DFT results

Within DFT (r2SCAN), Si at the (10-13)[1-210] symmetric tilt grain boundary in hcp Ru (most stable site, one solute atom per 0.67 nm²) is found to have a smallest Si-Ru spacing around the Si solute of 2.45 angstrom, a Bader charge on the Si solute atom of 0.38 e and a V_Voronoi of the Si solute of 13.8 Å³.